PBE run on PbFe2ZrO6 in R3, +2% uniaxial strain along [0001] finished: directional harmonic mean hole mass ⟨1/m_h*⟩⁻¹ = 2.396 m_e, maximum site-projected spin moment = 3.751 μ_B, elastic strain energy = 1.782 meV per atom, stress along the uniaxial loading direction (positive for tension) = 2.549 GPa